Simulation summary

When Cu(111) with a top layer of composition Cu0.75Ir0.25 is calculated with DFT (PBEsol) (remark: the added element's arrangement is assumed), the electron work function is 5.2 eV. We ran DFT-LDA on Sc-doped tetragonal (P42/nmc) ZrO₂ with Sc on 6.25% of cation sites and compensating vacancies on 1.56% of O sites (epitaxial constraint: polar phase (111), biaxial strain 0%, orientation of lowest energy for this phase, 1 SQS, Zr₃₀Sc₂O₆₃) (remark: not checked against measurements) and found that its pseudocubic short-axis length is 5.032 Å, its intermediate-length cell edge in the pseudocubic setting is 5.036 Å and its long-axis lattice parameter of the pseudocubic cell is 5.111 Å. When a platinum film strained to the in-plane lattice constant of bare cubic TaN(100) is calculated with r2SCAN+rVV10 (remark: this method missed its lab check on wetting; includes a change of the substrate itself; a soft, vacancy-free slab, unlike the real crystal; the slab's layers can slide, which moves energies by 0.2 eV), the formation energy per atom of monolayer 3 relative to the unstrained bulk metal is -0.04 eV. When the gas-phase dissociative ionization e⁻ + AlH3(NHMe2) → AlH3⁺ + HNMe2 + 2 e⁻ is calculated with CCSD(T)//ωB97X-D3(BJ) (remark: not checked against measurements), the thermochemical threshold at 0 K is 11.84 eV. When Rh_3 cluster on monolayer MoTe₂ (best structure from the search, no reaction with the substrate) is calculated with rev-vdW-DF2 (remark: the same calculation in r2SCAN+rVV10 missed its lab check; an atom lies within the surface; rests on an intact structure that is metastable against reacting with the surface), the reaction energy for cluster(N) → cluster(N−1) + isolated adatom, all adsorbed is -0.31 eV. We ran DFT (r2SCAN) on a Ga atom (bonded to 5 O; 3.83 Å from the defect) at interstitial H (charge +1; as a hydroxyl; nearest metals Ga at 2.3 Å, Ga at 2.4 Å, Ga at 2.6 Å, Zn at 2.7 Å and In at 2.7 Å) in a-InGaZnO (In:Ga:Zn = 2:2:1) (remark: such values missed their lab check; a learned potential made the glass) and found that its NQCC C_Q for Ga-71 is -9.1 MHz and its EFG tensor asymmetry is 0.66. When Vac_Y in yttrium silicide YSi (space group Cmcm, orthorhombic) is calculated with r2SCAN + defect scattering theory (remark: not checked against measurements), the Δρ0,avg/c in the dilute limit is 56.8 μΩ cm per at.%, the dρ_0,a/dc (c → 0) is 97.3 μΩ cm per at.%, the dρ_0,b/dc (c → 0) is 59.4 μΩ cm per at.% and the residual resistivity increase per at.% of defects along [001], dilute limit is 13.8 μΩ cm per at.%. We ran PBEsol + transition-state theory with r2SCAN vibrations on Al on Li's site paired with one Li vacancy in intermetallic Al₃Li (space group Pm-3m, cubic) (remark: the same calculation in r2SCAN missed its lab check on diffusion in compounds) and found that its log10 of the defect diffusion coefficient in cm²/s at 300 °C is -11.6. We ran LAK + Boltzmann transport with a constant mean free path on the palladium indium selenide Pd₈In₂Se (space group P4/mmm, tetragonal) (r²SCAN geometry) (remark: the same calculation in r2SCAN missed its lab check) and found that its apparent carrier concentration from the magnitude of the mean Hall coefficient at 295 K is 2.14 ×10²² cm⁻³ and its Hall-effect mobility at 295 K per nm of carrier mean free path is 1.18 cm2/V·s. We ran LAK on r2SCAN geometries on an O atom (neighbours Zn at 1.95 Å (which has 4 O), Ga at 1.97 Å (4 O), Zn at 2.00 Å (4 O), Ga at 2.01 Å (4 O); 2.06 Å from the defect) at an O vacancy (charge +2; the missing O was bonded to 1 Ga and 2 Zn; nearest metals Ga at 1.8 Å, Zn at 2.1 Å, Zn at 2.2 Å, Ga at 3.2 Å and Zn at 3.5 Å) in a-Ga-Zn-O (cation ratio Ga:Zn = 1:1) (remark: such values missed their lab check; a learned potential made the glass) and found that its electric quadrupole coupling constant C_Q of the O-17 nucleus is 1.71 MHz and its EFG tensor asymmetry is 0.44. When the aqueous conversion of [SiO(C6H4O2)(OH)2]²⁻ (tetrahedral, singlet, ligand bound by 1 phenolic O) to [Si(C6H4O2)(OH)4]²⁻ (trigonal bipyramidal, singlet, ligand bound by 1 phenolic O) (balanced by liquid water; ligand, in any protonation state: catecholate) is calculated with LC-ωPBE-D3(BJ)/SMD//B3LYP-D4 with no outer waters (remark: not checked against measurements), the ΔG° at 25 °C is 12.9 kJ mol⁻¹. When gaseous LaCl3(NCMe) (name: (acetonitrile)trichlorolanthanum) is calculated with ωB97M-V//ωB97X-D3(BJ) (remark: not checked against measurements), the vertical ionization energy is 10.51 eV, the first adiabatic ionization energy is 9.37 eV, the E(neutral) − E(anion) with both at the neutral equilibrium geometry is 0.26 eV, the EA (adiabatic) is 1.26 eV and the vertical detachment energy of the anion is 2.82 eV.